DFT results

r²SCAN gives the (101̄0)-plane 180° domain wall of wz-AgI (IDB* boundary on {10-10}, +3% equibiaxial strain ⊥ c) (remark: not checked against measurements; the functionals may have ended in unlike forms of the wall) a domain wall energy of 25.8 mJ/m².